Formula	Symmetry	Functional	Calculated band-gap energy [eV]
ScNbSnB2	Amm2, #38	r²SCAN	0.00